compound & symmetry & system & functional & result \\
\hline
hexagonal lutetium nickel silicide (LuNi₃Si₂) & P6/mmm & +1.5% equibiaxial strain in (0001), other strain components zero & r2SCAN & average nearest-neighbour interatomic distance 2.438 Å; shortest Lu–neighbor distance in the first coordination shell 2.976 Å; longest Lu–X distance (X = first-shell neighbor) 3.140 Å \\
hexagonal zinc gold antimonide (ZnAuSb) & P6₃mc & +3% equibiaxial strain in (0001), other strain components zero & PBEsol & average nearest-neighbour interatomic distance 2.644 Å; shortest Zn–neighbor distance in the first coordination shell 2.590 Å; longest Zn–X distance (X = first-shell neighbor) 2.590 Å \\